First-principles data

| Compound | Symmetry | Functional | Remark | Result |
|---|---|---|---|---|
| Ba₂Tb₂Co₄O₁₁ | P2 | r2SCAN+U | - | absorption of a small sphere in water (400 to 700 nm) 15 μm²/μm³; absorption of a small sphere in water (700 to 1350 nm) 8.1 μm²/μm³ |
| Ho₂ZnS₄ | Pnma | r2SCAN shifted to the HSE06 gap | 4f levels left out | onset of direct absorption at 1 per μm 3.79 eV; calculated onset above band gap 0.45 eV; onset of direct absorption at 10 per μm 4.20 eV; direct absorption at 589 nm 0.00 per μm; efficiency of an ideal solar cell 0.5 μm thick by direct absorption 0.7 % |